DFT results

Ni2B (space group I4/mcm) by rev-vdW-DF2 (remark: not checked against measurements) => harmonic enthalpy of formation at 298 K -0.298 eV/atom
H2S adsorbed on H-terminated Si(110), with one H on each top Si atom, molecular adsorption, coverage 0.80 nm⁻² by r2SCAN+rVV10 => shortest nonbonded distance from adsorbate S to surface H 2.99 Å, largest change in S-H bond length on adsorption 0.001 Å
elementary step MoO(OH)* + * → MoO* + OH* on Mo(110) by RPBE//rev-vdW-DF2 => activation barrier from the adsorbed reactant 0.53 eV
a-InGaZnO4 model prepared by cooling at 270 K/ps, O atom (bonded to 3 In at 2.03 to 2.28 Å), defect-free, melt-quenched sample 8 by r2SCAN with semicore states (remark: such values missed their lab check; a learned potential made the glass) => quadrupole coupling C_Q of ¹⁷O -3.42 MHz